monoclinic Ba3Ce2O6 in C2/m, #12 | r2SCAN+U | volume per atom 20.3 Å^3/atom
tetragonal SrAu6Sn2 in P4/mmm, #123 | r2SCAN | volume per atom 22.1 Å^3/atom